DFT results

1. β-Si3N4 (0001) surface without adsorbates, surface Si atom (bonded to 3 N, and to S of the adsorbate; 0.1 Å below the adsorbate-free surface's top heavy atom) beside reacted H2S (split into SH (on Si) and H (on N)), adsorbed at an areal density of 0.67/nm²: r²SCAN ΔSCF on r²SCAN+rVV10 geometries (remark: its lab check passed, but had no case like this; the surface is metastable, as it has a lower form; other products may be lower) Si 2p3/2 core-level binding energy (CLBE, from the surface's pre-adsorption vacuum level, aligned to one measured peak) 107.12 eV, ΔBE(Si 2p3/2) vs. the substrate peak 0.31 eV, Si 2p3/2 core-level shift excluding final-state screening, relative to the same line of the substrate 0.30 eV, relaxation contribution to the Si 2p3/2 chemical shift with respect to the substrate peak 0.01 eV
2. α-cristobalite SiO2(101) surface with 4.9 single silanol groups per nm², Si atom (in Cl3H2HfO3Si; bonded to 3 O, and to O of the surface) of the adsorbed product of the step Si-O-H* + HfCl4 → Si-O-HfCl3* + HCl (earlier: SiCl4 binds at O-H and loses Cl as HCl, then H2O replaces the grafted group's Cl with OH, releasing HCl (three times)), adsorbed at an areal density of 0.61/nm²: PBEsol ΔSCF on r²SCAN+rVV10 geometries (remark: its lab check passed, but had no case like this; the product may have lower forms) Si 2p3/2 core-level binding energy (CLBE, from the surface's pre-adsorption vacuum level, aligned to one measured peak) 108.04 eV, ΔBE(Si 2p3/2) vs. the substrate peak -0.36 eV
3. F–Si(100)(2×1) with one Si–F bond per dimer atom, surface Si atom (bonded to 3 Si, and to Cl of the adsorbate; 1.5 Å below the adsorbate-free surface's top heavy atom) beside reacted SiHCl3 (split into Cl2FHSi (with F from the slab, with no bond to the surface) and Cl (on Si)), adsorbed at an areal density of 0.85/nm²: HSE06 ΔSCF on r²SCAN+rVV10 geometries (remark: its lab check passed, but had no case like this; other products may be lower) Si 2p3/2 core-level binding energy (CLBE, from the surface's pre-adsorption vacuum level, aligned to one measured peak) 106.55 eV, ΔBE(Si 2p3/2) vs. the substrate peak 0.83 eV
4. bare CoSi2(111), ending in a Si-Co-Si trilayer, Si atom (bonded to 2 H and 2 N, and to Co of the surface) of intact adsorbed SiH2(NEt2)2, coverage 0.91 per nm²: PBEsol ΔSCF on r²SCAN+rVV10 geometries (remark: its lab check passed, but had no case like this; partly dissociated, with a bond stretched by over 18%; at best metastable, as a reacted form is lower) Si 2p3/2 BE (vs. EF, one-point calibration to experiment) 99.92 eV, ΔBE(Si 2p3/2) vs. the substrate peak 0.34 eV
5. bare NiSi(010), in the setting Pnma, whose b is the shortest axis, Si atom (bonded to 4 H, and to 2 Ni of the surface) of intact adsorbed SiH4, coverage 0.89 per nm²: PBEsol ΔSCF on r²SCAN+rVV10 geometries (remark: its lab check passed, but had no case like this; the thin slab distorts; the surface is metastable, as it has a lower form; at best metastable, as a reacted form is lower) Si 2p3/2 BE (vs. EF, one-point calibration to experiment) 100.19 eV, ΔBE(Si 2p3/2) vs. the substrate peak 0.42 eV
6. bare α-Al2O3(0001), Si atom (in C6H16NSi; bonded to 2 H and N, and to O of the surface) of reacted SiH3(NiPr2) (split into C6H16NSi (on Al and O) and H (on Al)), coverage 0.73 per nm²: PBEsol ΔSCF on r²SCAN+rVV10 geometries (remark: its lab check passed, but had no case like this; other products may be lower) Si 2p3/2 core-level binding energy (CLBE, from the surface's pre-adsorption vacuum level, aligned to one measured peak) 106.95 eV